Calculated properties

| Crystal | Symmetry | System | Functional | Remark | Result |
|---|---|---|---|---|---|
| the gas-phase dissociative electron attachment e⁻ + MoO(acac)2 → Mo(acac)2⁻ (rearranged) + O | - | acac: acetylacetonato | ωB97M-V//ωB97X-D3(BJ) | not checked against measurements; a ground state's spin is unsure | thermochemical threshold energy at 0 K 5.55 eV |
| vacuum-separated Hf0.5Zr0.5O2 (100) slab containing 6 cation planes and constructed from the nonpolar orthorhombic structure (space group Pbcn) | - | indexed on a 4.9 × 5.7 × 5.2 Å cell, Hf and Zr in alternate planes, with 2 H2O taken up on each face per 30 Å² cell | HSE06 on r2SCAN+rVV10 geometries | this method missed its lab check; sensitive to the arrangement of H; the k-mesh can miss a band edge | ionisation energy (from the bulk band edge, mean of both faces) 8.29 eV |
| polar orthorhombic (Pca21) ZrO2 with Cd on 6.25% of the cation sites and compensating vacancies on 3.12% of the O sites | - | stress-free, one quasi-random Zr30Cd2O62 cell, uniform polarization reversal with oxygen crossing the cation planes, through Pbcm | r2SCAN+rVV10 | not checked against measurements | switching barrier 126.9 meV per formula unit; energy of the reversed state relative to the start, with the dopants left in place 0.2 meV per formula unit; spontaneous polarization (half the charge switched along c) 62.4 μC/cm² |
| Si on Mo sites at the (211) twin boundary in C11b MoSi2 | - | one antisite atom per 0.85 nm² | DFT (r2SCAN) | not checked against measurements; the antisite atom relaxes over 1 Å off that site | segregation energy from a substitutional site in bulk MoSi2 (negative if bound) (most stable site) -2.65 eV |
| a 5-atom Rh cluster on bare monoclinic HfO2(-111) | - | lowest form found, unreacted with the surface | r2SCAN+rVV10 | this method missed its lab check; rests on an intact structure that is metastable against reacting with the surface | binding energy per atom against isolated adatoms (positive if bound) 1.20 eV; energy to detach one atom as an isolated adatom 1.83 eV |
| titanium nitride | Fm-3m, cubic | ledge along [010] on the (100)-oriented surface, unreconstructed, one layer high | RPBE on rescaled PBEsol geometries | not checked against measurements; fitted to a few narrow terraces | step-step repulsion coefficient A (in an energy per length of A/w² for terraces of width w) 963 meV Å |
| gas-phase dissociative ionization e⁻ + BCl2(OMe) → BCl(OMe) + Cl⁺ + 2 e⁻ | - | - | r2SCAN-D4//ωB97X-D3(BJ) | not checked against measurements | thermochemical threshold energy at 0 K 18.05 eV |
| gas-phase reaction Ga(dmamp) → Ga + dmamp | - | dmamp: 1-dimethylamino-2-methyl-2-propoxo | CCSD(T)//PBE0-D3(BJ) | not checked against measurements; the program warned about an electronic state | bond dissociation enthalpy at 298 K 442.6 kJ/mol |